First-principles data

We ran transition-state theory on r2SCAN+rVV10 (no better than guessing on published processes) on the initial uptake of tetrakis(dimethylamido)hafnium after the inhibitor (dimethylamino)trimethylsilane (100 Pa; a layer with a one-molecule gap in each cell wherever it stays) on bare Co(0001) versus amorphous HfO2 with 6.7 OH per nm² (precursor at 10 Pa) (remark: this method missed its lab check on sticking probabilities; first steps on ideal surfaces, not a film's selectivity; one patch of a glass that a learned potential made; this approach missed its lab check on selectivity; uptake on Co(0001) may be too high; uptake on HfO2 is rough) and found that its log10 uptake rate on Co(0001) minus log10 uptake rate on HfO2 at 150 °C is -1.0.